We ran PBEsol + non-self-consistent spin-orbit coupling on rescaled r2SCAN geometries on an unsupported 0.64-nm-thick nanosheet with (110) faces, made of OsAl [Pm3̄m, No. 221] (3-atomic-layer film with current flowing along [001] at 300 K) (remark: not checked against measurements) and found that its ballistic conductance divided by width (G_b/W) is 8.39 G₀/nm, its Sharvin conductance per unit cross section G_Sh/A is 1.02 ×10¹⁵ S/m², its bulk-normalized ballistic conductance per area is 0.844 and its (σ/τ)/(σ/τ)_bulk at equal constant τ is 0.538.

We ran r2SCAN molecular dynamics on one impact of a neutral 25 eV He atom on clean Mo(110) (normal incidence, aimed 0.1 Å from the topmost Mo atom, impact parameters 0.10 Å to top-layer Mo and 1.47 Å to Mo lying 2.1 Å below the top, slab temperature 0 K, depth measured from the topmost host atom (negative above it)) (remark: one trajectory, not a mean) and found that its E_k(projectile) at t = 11.8 fs is 20.97 eV, its E_k(projectile) at t = 13.8 fs is 21.36 eV and its E_k(projectile) at t = 15.9 fs is 21.49 eV.

We ran transition-state theory on r2SCAN+rVV10 on a single Ag adatom at a B step (with a triangular microfacet) of Zn(0001) (remark: this method missed its lab check on barriers; the prefactor is assumed, and may be tenfold off; only a scale, as the barrier is under 3 kT) and found that its Γ_ex per path for step descent at 25 °C is 7.5e+11 s⁻¹, its Γ_ex per path for step descent at 100 °C is 8.4e+11 s⁻¹, its Γ_ex per path for step descent at 250 °C is 9.4e+11 s⁻¹ and its Γ_ex per path for step descent at 400 °C is 1e+12 s⁻¹.

When the reaction of [Mo(OH)₄(H₂O)₂] with C₃H₄O₄ in water to give [MoO(C₃H₂O₄)(H₂O)₃] and 2 H₂O (ligand, in any protonation state: malonate) is calculated with PBE0-D3(BJ)/SMD//B3LYP-D4 with no outer waters (remark: not checked against measurements, and ωB97M-V/SMD's mean absolute error on binding constants is 9.3 log units), the base-10 logarithm of the equilibrium constant at 25 °C is 8.4.

We ran HSE06 on r2SCAN geometries on an O atom (bonded to 4 In; 3.65 Å from the defect) at interstitial H (charge -1; as H on metal; nearest metals Zn at 1.6 Å, In at 1.9 Å, Zn at 2.1 Å, Zn at 2.6 Å and Zn at 3.2 Å) in In-Zn-O in the amorphous phase (In:Zn at. ratio 1:2) (remark: such values missed their lab check; a learned potential made the glass; usually not the lowest form at this charge; the sign means little, as η is near 1) and found that its ¹⁷O quadrupolar coupling constant C_Q is 0.85 MHz.

When the surface reaction ScCl₃(ads) → ScCl₂(ads) + Cl(ads) on ScSi(010) with mixed Sc/Si termination (c < a < b) is calculated with RPBE//rev-vdW-DF2, the activation energy (E_a) relative to the adsorbed reactant state is 0.73 eV and the energy of the activated complex relative to the reactant in the gas phase is -2.14 eV.

We ran r2SCAN meta-GGA on the As_N–v_N center in wurtzite GaN [P6₃mc, No. 186] (μ_tot(q = +3) = 0 μB, μ_tot(q = +2) = 1 μB, q = +2 in a metastable atomic configuration) (remark: one charge is never the lowest (negative U); one charge would lose its carrier to a band; such values missed their lab check) and found that its spectral width of the emission at T = 0 K (e⁻ capture, initial q = +3) is 0.38 eV.

When the reaction AlH(CH3)2* + RuCl2(CO)3* → AlH(CH3)2Cl* + RuCl(CO)3* on Al/Ru-terminated RuAl(110) is calculated with rev-vdW-DF2 (remark: this method puts whole depositions too far uphill), the Δ_rE for separately adsorbed species is -0.24 eV.

When the Ti_Ni substitutional defect at the (111) twin boundary in MnP-type NiSi (Γ = 1/1.14 atoms/nm²) is calculated with DFT (PBEsol) (remark: not checked against measurements; may depend strongly on the coverage; the cut leaves faces that lie above the crystal's plain ones), the Rice-Wang strengthening energy per solute atom (positive = strengthening, negative = embrittling), solute in its most stable site on either fracture surface is -0.25 eV.

We ran DFT-LDA on wurtzite AlN containing 8.33 at.% yttrium relative to total cations (0% biaxially strained (0001) film, disorder represented by a single Al₄₄Y₄N₄₈ SQS, concerted polarization flip through the flat-layered hexagonal structure) and found that its P_s = ΔP/2 along the c axis is 127.7 μC cm⁻².

When the N_O–Zr_Al center in sapphire (Al₂O₃) (charge +1, spin 1/2, about C1 symmetry, nucleus: Zr with 5 O at 1.97 to 2.17 Å and 1 N at 2.18 Å, part of the defect, 2.18 Å from the atom with the most spin) is calculated with HSE06 hybrid DFT, the quadrupolar coupling constant of ⁹¹Zr is -39.1 MHz, the EFG asymmetry parameter η is 0.11, the Voronoi atomic spin population ρ is 0.016 electrons, the s contribution to the site's PAW-sphere spin magnetisation is 0.006 electrons, the p-orbital spin population in the atom's PAW sphere is 0.006 electrons and the atomic d spin population ρ_d (PAW sphere) is 0.001 electrons.

When an O atom (neighbours Ga at 1.82 Å (which has 4 O), Zn at 1.93 Å (4 O), Zn at 1.96 Å (3 O); 2.5 Å from the defect) at an O vacancy (charge 0; the missing O was bonded to 1 Ga and 3 Zn; nearest metals Zn at 1.5 Å, Zn at 1.6 Å, Zn at 1.6 Å, Ga at 2.6 Å and Zn at 3.2 Å) in Ga-Zn-O in the amorphous phase (Ga:Zn at. ratio 1:5) is calculated with r2SCAN meta-GGA (remark: such values missed their lab check; a learned potential made the glass), the ¹⁷O quadrupolar coupling constant C_Q is -4.39 MHz and the EFG asymmetry parameter η is 0.74.

When the transfer of one hydrogen atom from CH₄* to the surface, leaving CH₃*, on CoAl(110) (Al/Co-terminated, 6.6 preadsorbed Al(CH₃)/nm²) (supercell area of 0.91 nm²) is calculated with RPBE//rev-vdW-DF2 (remark: the layer rearranges into a higher form than its reference, and a lower one may exist; the barrier may be too high, as the path starts above the reactants' lowest state), the reverse activation barrier from the separately adsorbed products is 0.53 eV.

We ran r2SCAN+rVV10 on the band of the O-H stretch of weakly hydrogen-bonded OH bonded to Si (the higher in wavenumber of 2 such; one mode per cell) at the reacting site after the step O-H* + RuCpEt(CO)2 → O-Ru(C5H5)(CO)2* + C2H6 on α-cristobalite SiO₂(101) surface with 4.9 single silanol groups per nm² (1.6 nm² surface cell) (remark: such values missed their lab check in r2SCAN+rVV10; the product may have lower forms; rough for a hydrogen-bonded group) and found that its band position with Morse anharmonic correction is 3636 cm⁻¹.

When an As vacancy near the interface of pseudomorphic In0.5Ga0.5P on GaAs(001) (4.9 Å into the GaAs from interface 1, at a site bonded to 4 Ga) is calculated with HSE06 hybrid DFT (remark: one site in one model; a metastable level; this method missed its lab check), the E_t − E_v (+1/0), In₀.₅Ga₀.₅P is 1.11 eV, the E_c − E(+1/0), In₀.₅Ga₀.₅P is 0.65 eV, the E_t − E_v (0/-1), GaAs is 0.65 eV, the E_c − E(0/-1), GaAs is 0.60 eV, the E_t − E_v (0/-1), In₀.₅Ga₀.₅P is 1.00 eV and the E_c − E(0/-1), In₀.₅Ga₀.₅P is 0.75 eV.

We ran r2SCAN+rVV10 on one NO molecule on free-standing graphene with a six-atom pore (one ring) (dissociatively chemisorbed) (remark: one such state, which may not be the lowest; the spin state depends on the k-mesh) and found that its net spin moment is 0.00 Bohr magnetons, its largest antiparallel atomic moment, magnitude in the PAW sphere is 0.56 Bohr magnetons and its largest on-site moment in the PAW sphere, magnitude is 0.57 Bohr magnetons.

We ran HSE06 hybrid DFT on Ag on Zn's site next to a vacancy of Zn in wurtzite ZnO [P63mc] (charge 0, spin 1/2, about Cs symmetry, nucleus: Ag with 4 O at 1.89 to 2.29 Å, part of the defect, 4.58 Å from the atom with the most spin) (remark: transition-metal guests' couplings missed their lab check) and found that its principal ¹⁰⁷Ag hyperfine coupling constant of smallest magnitude is -0.18 MHz, its principal ¹⁰⁷Ag hyperfine coupling constant of intermediate magnitude is -0.22 MHz, its strongest principal component of the silver-107 hyperfine interaction is -0.36 MHz and its core-polarisation contribution to A_iso(Ag-107) is -0.01 MHz.

When P_O in MgZnO₂ [Pmc2₁, No. 26] (ordered alloy, 2a site coordinated by 2 Mg and 2 Zn at an average distance of 1.98 Å) is calculated with DD-RSH-CAM (remark: this method missed its lab check on levels), the photoluminescence linewidth at 300 K for recombination of a valence-band hole with the defect in charge state -1 is 0.58 eV.

When one impact of a neutral 35 eV Ar atom on rearranged form of amorphous Si3N4 with F and NH (incident along the normal, on a line that passes 1.77 Å from H 0.7 Å above the top and 1.30 Å from N at the top, slab at 0 K, depths below the host's highest atom, negative above it) is calculated with r2SCAN molecular dynamics (remark: one trajectory, not a mean; a learned potential made the glass), the distance from the projectile to the nearest atom at 30.6 fs is 1.66 Å, the distance from the projectile to the nearest atom at 45 fs is 2.31 Å, the distance from the projectile to the nearest atom at 78.8 fs is 2.44 Å, the distance from the projectile to the nearest atom at 118.1 fs is 2.14 Å, the distance from the projectile to the nearest atom at 170.9 fs is 2.99 Å and the distance from the projectile to the nearest atom at 205.9 fs is 3.54 Å.

When CHCHNCH adsorbed on the Al-terminated NiAl(100) surface is calculated with rev-vdW-DF2, the net charge of the adsorbed species by Bader analysis is -3.01 e, the change in work function due to adsorption of one adsorbate per 1.0 nm² is -0.44 eV and the highest harmonic vibrational frequency of the adsorbate is 2988 cm⁻¹.

We ran binary-encounter-Bethe (BEB) theory on G0W0 levels//ωB97X-D3(BJ) on gaseous SnPhCl3 (name: trichloro(phenyl)tin) (remark: not checked against measurements) and found that its σ_ion (total, electron impact, 70 eV) is 27.0 Å², its σ_ion (total, electron impact, 100 eV) is 25.8 Å², its σ_ion (total, electron impact, 200 eV) is 20.0 Å², its σ_ion (total, electron impact, 500 eV) is 11.5 Å² and its σ_ion (total, electron impact, 1000 eV) is 6.88 Å².

When the recoil ejection of GeCl from the surface of germanium (100) (clean p(2×2) asymmetric-dimer starting surface, HCl uptake 0.8 nm⁻²) (T = 0 K, supercell area 1.28 nm², one trajectory following a 6.716 eV outward normal recoil of the whole GeCl species, with its Ge atom 2.04 Å deeper than the topmost atom and 3 Ge–Ge bonds to the surface) is calculated with r2SCAN molecular dynamics, the force pulling the GeCl fragment back toward the surface at 16.19 fs is 2.64 eV/Å, the force pulling the GeCl fragment back toward the surface at 31.59 fs is 3.18 eV/Å, the force pulling the GeCl fragment back toward the surface at 51.39 fs is 1.88 eV/Å, the force pulling the GeCl fragment back toward the surface at 73.39 fs is 1.35 eV/Å, the force pulling the GeCl fragment back toward the surface at 99.79 fs is 1.18 eV/Å and the force pulling the GeCl fragment back toward the surface at 128.39 fs is 0.99 eV/Å.

When an O atom (bonded to 1 H at 0.97 Å and 3 Hf at 2.19 to 2.37 Å; bonded to the added H; 1.1 Å into the amorphous HfO2 from the SiO2/HfO2 interface nearest the channel's lower face) at interstitial H (charge +1; 1.2 Å into the amorphous HfO2 from the SiO2/HfO2 interface nearest the channel's lower face) in a stack of HfO₂/SiO₂ (IL)/Si(110) is calculated with PBEsol ΔSCF on HSE06 geometries (remark: atoms' shifts narrowly missed their lab check; one small model of the interface; a final state kept from drawing electrons into an empty level), the O 1s CLS vs. the same atom with the defect absent is 2.40 eV, the O 1s core-level shift in the initial-state approximation, with respect to the same atom in the absence of the defect is 1.62 eV and the final-state (screening) contribution to the O 1s binding energy shift relative to the same atom in the defect-free structure is 0.78 eV.

We ran G0W0@ωB97X-D3(BJ)//ωB97X-D3(BJ) on gaseous IrCp(CO)(NMe3) (name: carbonyl(cyclopentadienyl)(trimethylamine)iridium) (remark: not checked against measurements) and found that its ionisation energy of occupied level 13, counted from the highest, degenerate levels grouped is 14.1 eV, its ionisation energy of occupied level 14, counted from the highest, degenerate levels grouped is 14.6 eV, its ionisation energy of occupied level 15, counted from the highest, degenerate levels grouped is 14.7 eV, its ionisation energy of occupied level 16, counted from the highest, degenerate levels grouped is 14.8 eV, its ionisation energy of occupied level 17, counted from the highest, degenerate levels grouped is 16.6 eV and its ionisation energy of occupied level 18, counted from the highest, degenerate levels grouped is 17.0 eV.